Calculated properties

1. silicon (100) surface in the 2×1 reconstruction with one hydrogen atom bonded to each dimer atom, C atom (in C8H11O2Si; bonded to H and 2 C; one of 5 alike) of the adsorbed product of the step Si-H* + SiPh(OMe)3 → Si-SiPh(OMe)2* + MeOH, adsorption density 0.85 nm⁻²: r2SCAN on r2SCAN+rVV10 geometries (remark: the product may have lower forms; less sure, as electrons probably drifted into a level that the hole pulls down) Bader atomic charge q(C) in the core-hole final state, hole charge counted -1.23 e, extra electrons in the adsorbate's Bader volumes with the core hole relative to the ground state (overestimate of charge transfer) 0.37
2. shorted metal-ferroelectric-metal structure of Pca2_1 Hf0.5Zr0.5O2(001) with Mo(110) as top and bottom electrodes, 8 cation planes thick, ordered alloy, bcc Mo strained to fit the film, abrupt single-domain model, polarization counted from cubic fluorite, with Nb in place of all the outermost cations and 1/2 O added for each outermost cation at its top interface, polarized away from the top interface, at the interface that the polarization points toward: r2SCAN+rVV10 (remark: not checked against measurements; the film reconstructed here) areal density of contacts between zirconium in the film and molybdenum in the electrode 13.9 per nm², shortest contact distance between film Zr and electrode Mo atoms 2.81 Å, mean separation of film Zr and electrode Mo atoms in contact across the interface 3.19 Å
3. InGaZnO4 in the amorphous state, In atom (bonded to 5 O; 2.92 Å from the defect) at interstitial H (charge +1; as a hydroxyl; nearest metals Zn at 2.4 Å, Ga at 2.5 Å, In at 2.8 Å, In at 2.9 Å and Zn at 2.9 Å): r²SCAN (remark: not checked against measurements; a learned potential made the glass; includes a lasting rearrangement of the glass; without the cell's charged background, about 0.2 eV higher per unit of positive charge; with the core hole its sign may differ) initial-state ΔBE(In 1s) vs. the In mean in the defect-free film -0.19 eV, initial-state In 1s core-level shift (CLS) from the same atom's binding energy in the pristine structure 0.14 eV
4. Au_ads on free-standing monolayer puckered SnSe: HSE (remark: such sites, shapes and spins missed their lab check) net spin magnetic moment (q = +1) 0.0 μB, d_NN(Au–Se), q = +1 2.45 Å, Au height above the top atomic layer in charge state +1 0.22 Å, net Bader charge of Au in the +1 charge state -0.16 e, net spin magnetic moment (q = 0) 1 μB, d_NN(Au–Se), q = 0 2.54 Å
5. the reaction Al(C2H5)3* + RhCl(CO)2* → Al(C2H5)3Cl* + Rh(CO)2* on Al/Rh-terminated RhAl(110): optB88-vdW//rev-vdW-DF2 (remark: the same calculation in rev-vdW-DF2 missed its lab check; a lower path, on which other bonds change too, may exist) barrier height from the separately adsorbed reactants 0.31 eV
6. clean Ag(111), ordered monolayer of the thiol C11H24S (R-SH → RS* + ½ H2, R = undecyl): BEEF-vdW on rev-vdW-DF2 geometries (remark: not checked against measurements; without the metal adatoms that real thiolates bind; a small difference, which magnifies errors) grafting energy per additional molecule between grafting densities of 3.97 and 4.63 nm⁻² (negative = favourable) -1.2 eV, grafting energy per additional molecule between grafting densities of 4.63 and 5.56 nm⁻² (negative = favourable) -0.8 eV
7. 4H-silicon carbide [P63mc], vacancy–N complex (V_Si–N_C), 4H polytype, charge -2, spin 1/2, on the hexagonal site of C and the quasi-cubic site of Si, about C1 symmetry, nucleus: C with 3 Si at 1.78 Å, 3.38 Å from the atom with the most spin: PBEsol on HSE06 geometries ¹³C isotropic hyperfine parameter a_iso 23.0 MHz, dipolar part of the ¹³C hyperfine interaction, (A∥ − A_iso)/2 11.4 MHz, spin-up minus spin-down electron count in the atom's Voronoi cell 0.132 electrons
8. Si2N2O [Cmc21], interstitial H, net spin 1 μB at charge 0 and 0 μB at charge -1: HSE (remark: one charge is never the lowest (negative U); one vibration describes it poorly; such barriers missed their lab check, and real ones can be far lower) classical barrier for electron capture at charge state 0 (configuration-coordinate diagram) 0.63 eV, electron capture barrier from Marcus theory (initial charge state 0) 0.11 eV, hole capture barrier from Marcus theory (initial charge state -1) 0.07 eV
9. amorphous SiO2 with 4.1 OH per nm², tricarbonyl(trimethylenemethane)ruthenium adsorbed on a full inhibitor layer of 1,2,4-triazole (bound by triazole + OH* → C2H2N3* + H2O; 3.4 per nm²), less one molecule per cell,, 1.45 nm² cell: ωB97M-V//r2SCAN+rVV10 (remark: not checked against measurements; one patch of a glass that a learned potential made; the slab has a lower form) energy of molecular adsorption, with negative values meaning bound -0.70 eV
10. Si(001)-(2×1) with all other surface sites capped by H, reaction Cl* + H* → HCl(g) (recombinative desorption) at the two atoms of one dimer (Si-Cl and Ge-H), 2.36 nm² supercell: ωB97M-V//r2SCAN+rVV10 with a CCSD(T) cluster correction (remark: r2SCAN+rVV10 missed its lab check on barriers; no saddle was found) forward reaction barrier, E_a,fwd 2.70 eV
11. In-Ga-Zn oxide (amorphous, 5:1:3 metal atomic ratio), O atom (bonded to 2 In and 2 Zn at 1.94 to 2.37 Å), defect-free, melt-quenched sample 4: r2SCAN with semicore states (remark: such values missed their lab check; a learned potential made the glass) electric quadrupole coupling constant C_Q of the O-17 nucleus 2.37 MHz
12. lone chromium adatom on suspended monolayer 1H-WS2 with one oxygen dopant replacing an S atom of the upper face: HSE06+rVV10 on r2SCAN+rVV10 geometries (remark: the same calculation in r2SCAN+rVV10 missed its lab check; the path crosses beside the opening) energy at the penetration transition state, referenced to the free atom 3.33 eV, E_TS for penetration vs. adatom on the pristine sheet 4.16 eV